{"compound": "C54 TiGe2", "space_group": "Fddd", "system": "(001) surface, 6.6 Å film", "method": "GGA-PBEsol", "surface formation energy [J/m^2]": 1.78}
{"compound": "Sr₂ZrTiO₆", "space_group": "#87", "system": "(100) face, 11.2 Å slab", "method": "GGA-PBEsol", "surface formation energy [J/m^2]": 1.11}
{"compound": "GaAlSb₂", "space_group": "#156", "system": "(112̄0) face, 4.4 Å slab", "method": "GGA-PBE", "surface formation energy [J/m^2]": 0.39}
{"compound": "BiSi2TaO8", "space_group": "I-4m2", "system": "(100) surface, 10.3 Å film", "method": "GGA-PBE", "surface formation energy [J/m^2]": 0.40}
{"compound": "ZnPb", "space_group": "Pm-3m", "system": "(110) surface, 15.5 Å film", "method": "GGA-PBEsol", "remark": "doubtful: it includes the strain energy of another functional's geometry", "surface formation energy [J/m^2]": 0.47}
{"compound": "B2 CsCl", "system": "(110) face, 14.1 Å slab", "method": "PBE+D4", "remark": "doubtful: it includes the strain energy of another functional's geometry", "surface formation energy [J/m^2]": 0.21}
{"compound": "PbCd4S5", "space_group": "C2/m", "system": "(010) surface, 3.9 Å film", "method": "MACE-MPA-0 (machine-learned potential)", "surface formation energy [J/m^2]": 0.23}
{"compound": "YInN2", "space_group": "R-3m", "system": "(11-20) surface, 3.4 Å film", "method": "PET-OMAD-S (machine-learned potential)", "surface formation energy [J/m^2]": 1.53}
{"compound": "LaCo₂Ge₂", "space_group": "#139", "system": "(100) face, 6.0 Å slab", "method": "PET-OMat-S (machine-learned potential)", "surface formation energy [J/m^2]": 1.39}
{"compound": "BaMn₂P₂", "space_group": "#139", "system": "(101) face, 7.3 Å slab", "method": "GGA-PBE", "surface formation energy [J/m^2]": 1.11}
{"compound": "VNbN₂", "space_group": "#156", "system": "(112̄0) face, 7.8 Å slab", "method": "GGA-PBEsol", "remark": "doubtful: it includes the strain energy of another functional's geometry", "surface formation energy [J/m^2]": 1.62}
{"compound": "C54-TiSi₂", "system": "(001) face, 6.4 Å slab", "method": "SevenNet-0 (machine-learned potential)", "surface formation energy [J/m^2]": 1.33}
{"compound": "Cd₃Se₂S", "space_group": "#44", "system": "(100) face, 4.3 Å slab", "method": "r²SCAN", "remark": "doubtful: it includes the strain energy of another functional's geometry", "surface formation energy [J/m^2]": 0.32}
{"compound": "Ti₃MoN₂", "space_group": "#44", "system": "(100) face, 8.3 Å slab", "method": "GGA-PBE", "surface formation energy [J/m^2]": 1.87}
{"compound": "InAlP₂", "space_group": "#8", "system": "(010) face, 6.0 Å slab", "method": "GGA-PBEsol", "surface formation energy [J/m^2]": 0.80}
{"compound": "MgSiO₃", "space_group": "#12", "system": "(100) face, 20.7 Å slab", "method": "LDA", "remark": "doubtful: it includes the strain energy of another functional's geometry", "surface formation energy [J/m^2]": 1.47}
{"compound": "β-Ga₂O₃", "system": "(100) face, 18.2 Å slab", "method": "GGA-PBE", "surface formation energy [J/m^2]": 0.47}
{"compound": "Zn₅SeTe₄", "space_group": "#44", "system": "(100) face, 8.5 Å slab", "method": "GGA-PBEsol", "surface formation energy [J/m^2]": 0.34}
{"compound": "NbReGe₄", "space_group": "#12", "system": "(100) face, 12.4 Å slab", "method": "GGA-PBEsol", "surface formation energy [J/m^2]": 1.50}
{"compound": "vacancy-ordered double perovskite Cs₂TeCl₆", "space_group": "#225", "system": "(111) face, 18.1 Å slab", "method": "r2SCAN+SOC", "surface formation energy [J/m^2]": 0.08}
{"compound": "demicheleite-(I) (BiSI)", "space_group": "Pnma", "system": "(010) surface, 6.2 Å film", "method": "r²SCAN", "surface formation energy [J/m^2]": 0.39}
{"compound": "HfTiGe₂Si₂", "space_group": "#22", "system": "(110) face, 4.4 Å slab", "method": "GGA-PBE", "surface formation energy [J/m^2]": 1.37}
{"compound": "MoN", "space_group": "#194", "system": "(112̄0) face, 5.7 Å slab", "method": "GGA-PBEsol", "remark": "doubtful: it includes the strain energy of another functional's geometry", "surface formation energy [J/m^2]": 2.71}
{"compound": "CoGa₃", "space_group": "#136", "system": "(100) face, 15.7 Å slab", "method": "PET-OMat-S (machine-learned potential)", "surface formation energy [J/m^2]": 1.39}
{"compound": "Nb₄N₅", "space_group": "#87", "system": "(001) face, 4.3 Å slab", "method": "GGA-PBE", "surface formation energy [J/m^2]": 1.16}
{"compound": "TiVMnFe", "space_group": "#99", "system": "(110) face, 6.1 Å slab", "method": "SevenNet-l3i5 (machine-learned potential)", "surface formation energy [J/m^2]": 2.16}
{"compound": "Cu4Al3", "space_group": "R-3m", "system": "(11-20) surface, 6.7 Å film", "method": "MACE-MPA-0 (machine-learned potential)", "surface formation energy [J/m^2]": 1.11}
{"compound": "Si₃C₂Ge", "space_group": "#5", "system": "(100) face, 5.1 Å slab", "method": "PET-OMat-S (machine-learned potential)", "surface formation energy [J/m^2]": 0.97}
{"compound": "ZnSiN₂", "space_group": "#166", "system": "(112̄0) face, 7.1 Å slab", "method": "GGA-PBE", "remark": "doubtful: it includes the strain energy of another functional's geometry", "surface formation energy [J/m^2]": 1.98}
{"compound": "InGaP₂", "space_group": "#31", "system": "(100) face, 6.0 Å slab", "method": "GGA-PBEsol", "surface formation energy [J/m^2]": 0.69}
{"compound": "MnP-type NiSi", "space_group": "#62", "system": "(100) face, 5.0 Å slab", "method": "LDA", "surface formation energy [J/m^2]": 2.52}
{"compound": "RuNiAl₂", "space_group": "#123", "system": "(110) face, 6.3 Å slab", "method": "GGA-PBE", "remark": "doubtful: it includes the strain energy of another functional's geometry", "surface formation energy [J/m^2]": 1.90}